Computed values

We ran r2SCAN meta-GGA on tetragonal As₂O₅ and found that its average vibrational frequency of the arsenic atoms is 323 cm⁻¹ and its average vibrational frequency of the oxygen atoms is 504 cm⁻¹. When triclinic C₁₀H₁₂CdN₄O₄ in #2 is calculated with r2SCAN+rVV10, the average vibrational frequency of the cadmium atoms is 119 cm⁻¹, the average vibrational frequency of the carbon atoms is 865 cm⁻¹, the average vibrational frequency of the oxygen atoms is 479 cm⁻¹, the average vibrational frequency of the nitrogen atoms is 761 cm⁻¹ and the average vibrational frequency of the hydrogen atoms is 1635 cm⁻¹.